DFT results

- bare amorphous Al$_{2}$O$_{3}$ substrate, reaction O-[C4H12NSi]* + MoO2Cl2 → O-MoOCl2(O[C4H12NSi])* at a full inhibitor layer of (dimethylamino)trimethylsilane (bound by SiMe3(NMe2) → SiC4H12N* + CH3*; 0.9 per nm²), A = 1.11 nm² per cell: optB88-vdW//r²SCAN+rVV10 (remark: not checked against measurements; an unconfirmed saddle; one patch of a glass that a learned potential made) E$_{TS}$ − E(separated reactants) 0.97 eV, energy barrier with respect to the adsorbed state 2.74 eV
- amorphous Ga-Zn oxide (Ga:Zn = 1:1), O atom (bonded to 1 Ga and 3 Zn; 3.97 Å from the defect) at an O vacancy holding two H (charge 0; as two H on metals; the missing O was bonded to 2 Ga and 2 Zn; nearest metals Ga at 1.9 Å, Zn at 2.3 Å, Zn at 2.7 Å, Zn at 3.0 Å and Ga at 3.0 Å): LAK on r²SCAN geometries (remark: such values missed their lab check; a learned potential made the glass; the sign means little, as η is near 1) NQCC C_Q for ¹⁷O -2.61 MHz
- reaction [ReO$_{3}$Cl(H$_{2}$O)$_{2}$] + Cl⁻ + H⁺ ⇌ [ReO$_{2}$Cl$_{2}$(OH)(H$_{2}$O)] + H$_{2}$O in aqueous solution: PBE0-D3(BJ)/SMD//B3LYP-D4 with no outer waters and a literature proton hydration energy (remark: not checked against measurements, and ωB97M-V/SMD's mean absolute error on binding constants is 8.1 log units) common logarithm of the reaction equilibrium constant at 25 °C -2.7
- amorphous mixed oxide of indium, gallium and zinc in the atomic proportions 3:2:1, In atom (neighbours O at 2.04, 2.09, 2.20, 2.21 and 2.27 Å; nearest metal Ga at 3.01 Å; 4.7 Å from the defect) at interstitial H (charge 0; as H on metal; nearest metals Zn at 1.7 Å, Ga at 2.5 Å, In at 2.8 Å, Ga at 2.9 Å and In at 2.9 Å): HSE06 on r²SCAN geometries (remark: a learned potential made the glass; this form is never the stable one in HSE06) atomic s spin population ρ$_{s}$ in the PAW sphere 0.001 electrons, p-orbital spin population in the atom's PAW sphere 0.001 electrons, d spin density integrated over the atom's PAW sphere 0.001 electrons
- TiO$_{2}$/SiO$_{2}$ superlattice (rutile phase, (001) stacking), alternating 2 and 1 cation layers, zero stress, space group P21/c, ideal rutile axes with a ≤ b: LDA (remark: the same calculation in PBEsol on the r2SCAN+rVV10 structure missed its lab check) high-frequency dielectric constant along a 6.11, high-frequency dielectric constant along b 6.10, cc component of the high-frequency dielectric tensor ε$_{∞}$ 7.15
- breakup of surface-bound SiH$_{2}$Cl$_{2}$ into surface-bound SiHCl$_{2}$ and H fragments on (021)-oriented, Si-terminated C49 TiSi$_{2}$ (crystal axes chosen so that a < c < b): optB88-vdW//rev-vdW-DF2 (remark: not checked against measurements) Δ$_{r}$E for separately adsorbed species -0.89 eV
- isolated neutral Ne–Ta diatomic system, lowest electronic state found, relative to the separated-atom limit: scalar-relativistic ωB97M-V (remark: not checked against measurements; lacks spin-orbit coupling, which matters here) interaction energy at a separation of 2.4 Å 0.356 eV, interaction energy at a separation of 2.6 Å 0.210 eV, interaction energy at a separation of 2.8 Å 0.120 eV, interaction energy at a separation of 3 Å 0.063 eV
- CuAu-ordered GaAlAs$_{2}$ in #115, point defect $\mathrm{Be_{Al}}$, chemically ordered alloy: r²SCAN with HSE06 band edges + a hydrogenic model with r²SCAN's band mass (remark: this method missed its lab check) E(−1/0) - E$_{VBM}$ 0.04 eV, E$_{CBM}$ - E(−1/0) 1.81 eV
- the reaction 2 Co(CH2CHCH2)(CO)3(g) + SiHCl3(g) → Co2Si(s) + C2H4(g) + 2 C2H2(g) + 6 CO(g) + 3 HCl(g): RPBE//rev-vdW-DF2 (remark: this method missed its lab check, putting depositions too far uphill) reaction energy (electronic) 9.51 eV, reaction free energy at 200 °C with each gas at 1 bar 2.63 eV, reaction free energy at 300 °C with each gas at 1 bar 1.35 eV, reaction free energy at 400 °C with each gas at 1 bar 0.08 eV
- Al substituting for Si at the coincidence interface of Si-terminated CoSi2(111) with Ti(0001), one solute atom per 0.86 nm², matched at 7:12 surface cells, rotated by 10.9°, Ti strained by -2.2% and -2.2%: RPBE (remark: not checked against measurements; an idealized interface, with no sites tried inside the Ti; the partner has distorted; the interface was relaxed in a higher electronic state) E$_{seg}$,min (from a substitutional site in bulk CoSi$_{2}$, negative if bound) -0.26 eV
- bixbyite In2O3 in Ia-3, interstitial F, charge 0, spin 1/2, about C1 symmetry, nucleus: In with 6 O at 2.10 to 2.23 Å, 2.11 Å from the atom with the most spin: DD-PBE0 on HSE06 geometries (remark: the isotropic part lacks core polarization) isotropic hyperfine coupling constant a$_{iso}$ for ¹¹⁵In -115 MHz, anisotropic ¹¹⁵In hyperfine interaction constant b (A∥ = a + 2b) -1.15 MHz
- silicon in #227, cleavage along the (100) plane, cleaved between atomic layers spaced 1.36 Å apart: PBEsol on rescaled r²SCAN geometries (remark: not checked against measurements; may be of another magnetic state) ideal work of separation to form two surfaces relaxed with (1×1) periodicity 4.37 J/m², rigid W$_{sep}$ (both faces together, unrelaxed) 4.59 J/m², σ$_{max}$ of the rigid traction–separation curve (estimated at the r²SCAN peak position) 30.4 GPa
- amorphous mixed oxide of indium, gallium and zinc in the atomic proportions 3:1:2, In atom (bonded to 5 O; 3.77 Å from the defect) at an O vacancy (charge 0; the missing O was bonded to 2 In and 1 Ga; nearest metals In at 1.7 Å, In at 2.3 Å, Ga at 2.4 Å, Ga at 3.1 Å and Zn at 3.5 Å): r2SCAN (remark: such values missed their lab check, which had only other elements; a learned potential made the glass; it may ionize in a larger cell) QCC C_Q for In-115 -319 MHz, asymmetry η$_{Q}$ of the quadrupole coupling tensor 0.70
- quartz (silica) in #154, point defect $\mathrm{Cr_{Si}}$, global-minimum configuration found for each charge state: HSE06 (remark: the supercell may bias an open shell's anisotropy; not checked against measurements) rate of change of formation energy with (001) in-plane biaxial tensile strain at charge 0 -21 meV/%, rate of change of the formation energy with uniaxial-stress tensile strain along [100], q = 0, lowest value over orientations -15 meV/%, maximum ∂E$_{form}$/∂ε over orientations, uniaxial tension along [100] with lateral relaxation, charge state 0 -1 meV/%
- gaseous SiF2I2, 10 Pa in a N$_{2}$ background of 100 Pa: unimolecular rate theory on PBE0-D3(BJ) (remark: the same calculation in ωB97M-V missed its lab check on main-group rates) log10 of the upper limit to the total single-step unimolecular decomposition rate in s⁻¹ at 100 °C -25.8, log10 of the upper limit to the total single-step unimolecular decomposition rate in s⁻¹ at 200 °C -17.4, log10 of the upper limit to the total single-step unimolecular decomposition rate in s⁻¹ at 300 °C -12.0, log10 of the upper limit to the total single-step unimolecular decomposition rate in s⁻¹ at 400 °C -8.3, temperature at which the maximum estimate of the total one-step unimolecular dissociation rate reaches 0.01 s⁻¹ 705 °C
- gas-phase dissociative ionization e⁻ + GeMe3(StBu) → GeMe2(StBu)⁺ + CH3 + 2 e⁻: B2GP-PLYP-D3(BJ)//ωB97X-D3(BJ) (remark: not checked against measurements) minimum energy thermochemically required for the reaction at 0 K 9.19 eV